Calculated properties

crystal & space group & case & theory & average DOS within approximately ±0.4 eV of the Fermi level [states/eV per atom] \\
\hline
TiMoN2 & P-6m2 & - & PW91 & 0.341 \\
Pt2NiPdGe4 & Pm & 1 + 1 superlattice & DFT (LDA) & 0.297 \\